DFT results

compound & case & theory & remark & log10 of the surface mass-transport diffusivity δD in cm³/s at 100 °C (along [-110], stoichiometric crystal) & log10 of the surface mass-transport diffusivity δD in cm³/s at 300 °C (along [-110], stoichiometric crystal) & log10 of the surface mass-transport diffusivity δD in cm³/s at 400 °C (along [-110], stoichiometric crystal) \\
\hline
surface vacancy V_Si on Mo/Si-terminated MoSi$_{2}$(110) (C11b structure) & bulk-truncated surface & RPBE + transition-state theory with r2SCAN vibrations & the same calculation in r2SCAN missed its lab check on pure metals' adatoms; this ideal face wouldn't be stable in equilibrium; may not be converged with the cell's size & -31.9 & -24.4 & -22.4 \\